Simulation summary

amorphous Ga2O3, Ga atom (with a share of the trapped electrons; neighbours O at 1.93, 1.94 and 2.18 Å; nearest metal Ga at 2.45 Å; 2.33 Å from the defect) at an O vacancy (charge 0; the missing O was bonded to 3 Ga; nearest metals Ga at 2.1 Å, Ga at 2.1 Å, Ga at 2.3 Å, Ga at 3.0 Å and Ga at 3.2 Å)
functional: r2SCAN
remark: a learned potential made the glass
change in atomic-sphere s occupancy Δn_s (same atom, with the defect minus without): 0.17

amorphous GaZnO_x (Ga/Zn = 2/1), Ga atom (with a share of the trapped electrons; neighbours O at 1.87, 1.89 and 1.94 Å; nearest metal Ga at 2.67 Å; 1.43 Å from the defect) at an O vacancy (charge 0; the missing O was bonded to 2 Ga and 1 Zn; nearest metals Ga at 1.4 Å, Ga at 1.7 Å, Zn at 2.1 Å, Ga at 3.5 Å and Ga at 3.8 Å)
functional: r2SCAN
remark: a learned potential made the glass
change in atomic-sphere s occupancy Δn_s (same atom, with the defect minus without): 0.07

amorphous GaZnO_x (Ga/Zn = 1/5), Ga atom (with a share of the trapped electrons; neighbours O at 1.93, 1.96 and 2.03 Å; nearest metal Zn at 2.43 Å; 2.77 Å from the defect) at interstitial H (charge -1; as a hydroxyl; nearest metals Zn at 2.4 Å, Zn at 2.6 Å, Zn at 2.7 Å, Zn at 2.7 Å and Zn at 2.7 Å)
functional: r2SCAN
remark: a learned potential made the glass; metals trap two of the electrons, and in HSE06 such forms are almost never as stable as charge +1; includes a lasting rearrangement of the glass
change in atomic-sphere s occupancy Δn_s (same atom, with the defect minus without): 0.13

amorphous Ga-Zn oxide (Ga:Zn = 5:1), Ga atom (with a share of the trapped electrons; neighbours O at 1.87, 1.97 and 2.02 Å; nearest metal Ga at 2.54 Å; 1.78 Å from the defect) at an O vacancy holding one H (charge -1; as H on metal; the missing O was bonded to 2 Ga and 1 Zn; nearest metals Ga at 1.4 Å, Ga at 1.8 Å, Zn at 2.8 Å, Ga at 3.2 Å and Ga at 3.3 Å)
functional: r2SCAN
remark: a learned potential made the glass; metals trap two of the electrons
change in atomic-sphere s occupancy Δn_s (same atom, with the defect minus without): 0.12